Calculated properties

PBE+D3(BJ) run on berndtite (SnS2) (#164), shear strain of +1.8% between the [1-100] and [0001] directions finished: mean distance to the nearest neighbour = 2.578 Å, shortest distance from S to its first shell of neighbours = 2.578 Å, longest distance from S to its first shell of neighbours = 2.584 Å
GGA-PBEsol run on Ge2InSb3Se8 (C222), on the lattice of Ge2BiSb3Se8 finished: mean distance to the nearest neighbour = 2.804 Å, mean distance from the In site to its 6 nearest neighbours = 2.812 Å
GGA-PBE run on ceria (CeO2), shear strain of +4.5% between the [110] and [001] directions finished: mean distance to the nearest neighbour = 2.320 Å, shortest distance from Ce to its first shell of neighbours = 2.320 Å, longest distance from Ce to its first shell of neighbours = 2.413 Å
GGA-PBEsol run on ordered SnS0.5Se0.5, sheet finished: mean distance to the nearest neighbour = 2.628 Å, height between the outermost atoms = 2.756 Å, lattice constant a = 4.134 Å, lattice constant b = 4.229 Å, mean distance from the Sn site to its first shell of neighbours = 2.827 Å
GGA-PBE run on ordered In0.75Ga0.25P (#215), using the In3GaAs4 cell parameters finished: mean distance to the nearest neighbour = 2.582 Å, mean distance from the P site to its 4 nearest neighbours = 2.635 Å
GGA-PBEsol run on NbMoS4, sheet finished: mean distance to the nearest neighbour = 2.410 Å, height between the outermost atoms = 3.114 Å, lattice constant a = 3.236 Å, lattice constant b = 5.613 Å, mean distance from the Mo site to its 6 nearest neighbours = 2.406 Å
GGA-PBE run on GaAlNAs (#160), using the GaAlNP cell parameters finished: mean distance to the nearest neighbour = 2.080 Å, mean distance from the As site to its first shell of neighbours = 1.965 Å
PBE+D3(BJ) run on InSbSeTe2 (#160), using the BiSbSeTe2 cell parameters finished: mean distance to the nearest neighbour = 2.953 Å, mean distance from the In site to its 6 nearest neighbours = 2.943 Å
GGA-PBE run on YGaN2 (#141), using the YScN2 cell parameters finished: mean distance to the nearest neighbour = 2.237 Å, mean distance from the Ga site to its 6 nearest neighbours = 2.313 Å
rev-vdW-DF2 run on WReSe4 (#11), using the WReS4 cell parameters finished: mean distance to the nearest neighbour = 2.505 Å, mean distance from the Se site to its 3 nearest neighbours = 2.530 Å
GGA-PBE run on InAlAsSb (R3m), on the lattice of GaAlAsSb finished: mean distance to the nearest neighbour = 2.507 Å, mean distance from the In site to its 4 nearest neighbours = 2.643 Å
GGA-PBEsol run on TaNb3V2C3 (Cm), +4.5% shear strain between [001] and [010] finished: mean distance to the nearest neighbour = 2.080 Å, shortest distance from Nb to its first shell of neighbours = 2.129 Å, longest distance from Nb to its first shell of neighbours = 2.218 Å
GGA-PBEsol run on La2MnFeO6 (R-3), +2% uniaxial strain along [0001], other dimensions held (remark: not the ground state) finished: mean distance to the nearest neighbour = 2.038 Å, shortest distance from O to its first shell of neighbours = 1.940 Å, longest distance from O to its first shell of neighbours = 2.032 Å
GGA-PBEsol run on PdNi3Si4 (#6), +3% equibiaxial strain in (001), other strain components zero finished: mean distance to the nearest neighbour = 2.332 Å, shortest distance from Ni to its first shell of neighbours = 2.273 Å, longest distance from Ni to its first shell of neighbours = 2.816 Å
GGA-PBEsol run on Hf3SnSe2S6, sheet, +1.5% biaxial strain in its plane finished: mean distance to the nearest neighbour = 2.575 Å, height between the outermost atoms = 3.237 Å, shortest distance from Hf to its first shell of neighbours = 2.543 Å, longest distance from Hf to its first shell of neighbours = 2.686 Å
GGA-PBEsol run on AgAlH4 (#88), using the NaAlH4 cell parameters finished: mean distance to the nearest neighbour = 1.780 Å, mean distance from the Ag site to its 8 nearest neighbours = 2.300 Å
GGA-PBE run on MnAuAl4 (#97), +1.5% [001] uniaxial strain, lateral dimensions fixed finished: mean distance to the nearest neighbour = 2.641 Å, shortest distance from Mn to its first shell of neighbours = 2.621 Å, longest distance from Mn to its first shell of neighbours = 2.651 Å
GGA-PBE run on ordered Mg0.5Zn0.5O (#115), +2% equibiaxial strain in (001), other strain components zero finished: mean distance to the nearest neighbour = 2.019 Å, shortest distance from O to its first shell of neighbours = 2.013 Å, longest distance from O to its first shell of neighbours = 2.037 Å
GGA-PBE run on Al7Te10 (#155), using the Ga7Te10 cell parameters finished: mean distance to the nearest neighbour = 2.627 Å, mean distance from the Al site to its 4 nearest neighbours = 2.666 Å
LDA run on MnAuSb (#129), using the LiAuSb cell parameters finished: mean distance to the nearest neighbour = 2.715 Å, mean distance from the Mn site to its 10 nearest neighbours = 2.959 Å
rev-vdW-DF2 run on MnCl2 (#12), shear strain of +0.75% between the [100] and [010] directions finished: mean distance to the nearest neighbour = 2.518 Å, shortest distance from Cl to its first shell of neighbours = 2.518 Å, longest distance from Cl to its first shell of neighbours = 2.529 Å
GGA-PBEsol run on low-temperature Li3AsO4, +2.4% [001] uniaxial strain, lateral dimensions fixed finished: mean distance to the nearest neighbour = 1.816 Å, shortest distance from As to its first shell of neighbours = 1.725 Å, longest distance from As to its first shell of neighbours = 1.727 Å
rev-vdW-DF2 run on VCl3 (#148), using the CrCl3 cell parameters finished: mean distance to the nearest neighbour = 2.368 Å, mean distance from the V site to its 6 nearest neighbours = 2.369 Å
r²SCAN run on TaWMo2Si8 (Pmmm), +1.5% biaxial strain in the (100) plane, other dimensions held finished: mean distance to the nearest neighbour = 2.633 Å, shortest distance from Si to its first shell of neighbours = 2.599 Å, longest distance from Si to its first shell of neighbours = 2.711 Å
GGA-PBE run on Ag4SbAs (P4mm), +3% uniaxial strain along [100], other dimensions held finished: mean distance to the nearest neighbour = 2.793 Å, shortest distance from Sb to its first shell of neighbours = 2.774 Å, longest distance from Sb to its first shell of neighbours = 3.057 Å
GGA-PBEsol run on TiVO4 (#113), +3% equibiaxial strain in (100), other strain components zero finished: mean distance to the nearest neighbour = 1.884 Å, shortest distance from V to its first shell of neighbours = 1.864 Å, longest distance from V to its first shell of neighbours = 2.029 Å
GGA-PBE run on CsCl-type RuSi (Pm-3m), -3% uniaxial strain along [110], other dimensions held finished: mean distance to the nearest neighbour = 2.492 Å, shortest distance from Si to its first shell of neighbours = 2.492 Å, longest distance from Si to its first shell of neighbours = 2.543 Å
r²SCAN run on TaTi3Si4 (#47), +1.6% equibiaxial strain in (001), other strain components zero finished: mean distance to the nearest neighbour = 2.613 Å, shortest distance from Ti to its first shell of neighbours = 2.598 Å, longest distance from Ti to its first shell of neighbours = 2.940 Å
GGA-PBEsol run on YAg2GaH8 (I-4), on the lattice of YAg2AlH8 (remark: doubtful) finished: mean distance to the nearest neighbour = 1.804 Å, mean distance from the Ga site to its 4 nearest neighbours = 1.667 Å
GGA-PBEsol run on ordered LiTa0.5Nb0.5O3 (#146), -2.25% equibiaxial strain in (11-20), other strain components zero finished: mean distance to the nearest neighbour = 1.912 Å, shortest distance from Nb to its first shell of neighbours = 1.887 Å, longest distance from Nb to its first shell of neighbours = 2.074 Å
GGA-PBEsol run on Pt3NiAl4 (R3), +2.4% biaxial strain in the (0001) plane, other dimensions held finished: mean distance to the nearest neighbour = 2.540 Å, shortest distance from Pt to its first shell of neighbours = 2.550 Å, longest distance from Pt to its first shell of neighbours = 3.116 Å
GGA-PBEsol run on ordered Ga0.75Al0.25N (#6), shear strain of +1.5% between the [010] and [001] directions finished: mean distance to the nearest neighbour = 1.917 Å, shortest distance from N to its first shell of neighbours = 1.895 Å, longest distance from N to its first shell of neighbours = 1.961 Å